formula & case & functional & remark & 0/-2 trap level above the valence band edge of 4H-SiC [eV] \\
\hline
C-for-Si substitution in the near-interface region of SiO₂ on polar-oriented 4H-SiC & 0.8 Å into the 4H-SiC from interface 1, the Si face, (0001), of 4H-SiC against SiO2, at a site bonded to 3 C + 1 O & HISS & one site in one model; not converged with the cell's size; the same calculation in HSE06 missed its lab check & 3.45 \\